Simulation summary

- rhombohedral cadmium metastannate, Br_O, 1/24 substitution: DFT-PBEsol energy of substitution 3.15 eV
- ZrNbSe2Te2 (P2/m), Sb substituting for Te, 1 in 8: DFT (LDA) (remark: doubtful: it includes the strain energy of another functional's geometry) energy of substitution 1.03 eV
- Ti2Rh (I4/mmm), Fe substituting for Ti, 1 in 18: DFT (r2SCAN) energy of substitution 1.26 eV
- A15 IrMo3, Cu_Ir, 1/8 substitution: PET-MAD-S 1.6 (machine-learned potential) energy of substitution 1.30 eV
- Ge2Sb2SeTe4 (Cm), Sn_Sb (next to 2 Se and 4 Te), 1/8 substitution: DFT (r2SCAN) (remark: doubtful) energy of substitution -0.30 eV
- Cu2CdGeSe4 (Pc), Ag substituting for Cd, 1 in 4: SevenNet-l3i5 (machine-learned potential) energy of substitution 0.97 eV
- 15R-zinc sulfide, Ag_Zn (site 4 of 5), 1/15 substitution: PET-OMAD-S (machine-learned potential) energy of substitution 2.16 eV
- Rb2AcLaSe4 (P2/m), Ba substituting for La, 1 in 4: r2SCAN+D3(BJ) energy of substitution 2.38 eV
- RbScGeBr6 (P312), In substituting for Sc, 1 in 6: r2SCAN+D3(BJ) (remark: doubtful: it includes the strain energy of another functional's geometry) energy of substitution 3.90 eV
- WNiSrRaO6 (F-43m), S_O, 1/24 substitution: DFT (r2SCAN) (remark: not the ground state) energy of substitution 3.79 eV
- hexagonal WC (P-6m2), Cr substituting for W, 1 in 18: SevenNet-0 (machine-learned potential) energy of substitution 0.35 eV
- Pd2Ti (I4/mmm), Sn_Pd, 1/18 substitution: MS0 (remark: doubtful: it includes the strain energy of another functional's geometry) energy of substitution -0.71 eV
- Cs2PtH4 (P42/mnm), Ag substituting for Pt, 1 in 4: hybrid DFT (HSE06) (remark: doubtful: it includes the strain energy of another functional's geometry) energy of substitution 3.53 eV
- CrPt5P (P4/mmm), Co substituting for Cr, 1 in 4: OFR2 (remark: doubtful: it includes the strain energy of another functional's geometry) energy of substitution 0.78 eV
- LiNbO3-type ZnTiO3 (R3c), Zr substituting for Ti, 1 in 8: DFT-PBEsol energy of substitution -0.66 eV
- ordered Sn0.25Si0.75 (P-4m2), Ga_Sn (site 2 of 2), 1/6 substitution: DFT (LDA) (remark: doubtful: it includes the strain energy of another functional's geometry) energy of substitution -0.19 eV